Simulation summary

When N on S's site next to Re on Mo's site in 2H-MoS2 (space group P63/mmc) (2H polytype, at the measured lattice, charge 0, atom: Re with 1 N at 2.02 Å and 5 S at 2.39 to 2.40 Å, part of the defect) is calculated with r²SCAN ΔSCF (remark: such values missed their lab check, which had only other elements; the frozen core may make Re's shifts too large), the Re 4f binding energy minus that of rhenium substituting for molybdenum in charge state +1 is -0.35 eV, the initial-state Re 4f binding-energy shift with respect to the Re_Mo defect with charge +1 is -0.37 eV and the final-state relaxation contribution to the Re 4f BE shift (reference: Re on the Mo sublattice at charge +1) is 0.02 eV.